Within MACE-MPA-0 (machine-learned potential), Hf3TiPd2 in P4mm is found to have a lowest optical-branch frequency at the BZ center (negative for an imaginary mode) of 61.01 cm^-1.